* B in place of Si at the interface of CoSi2(001) on Si(001), sevenfold, 1.69×10¹⁴ per cm²: r2SCAN meta-GGA (remark: another sort of site lies lower; an idealized interface; this method failed its lab check) n-SBH shift relative to the undoped interface 0.21 eV